DFT results

GaInAlP3 (space group Pc) (2/2 superlattice) was studied in MACE-MPA-0 (machine-learned potential), where its formation energy per atom equals -0.41 eV atom⁻¹.

PtAg2Au2 (space group P2/c) (2 + 2 superlattice) was studied in DFT (PBE), where its formation energy per atom equals -0.03 eV atom⁻¹.

Within DFT (PBE), ThCr2Si2-type Ni2BaAs2 is found to have a formation energy per atom of -0.66 eV atom⁻¹.

Within PET-MAD-S 1.6+D3(BJ) (machine-learned potential), a two-dimensional structure of SnSe2 is found to have a formation energy per atom of -0.36 eV atom⁻¹.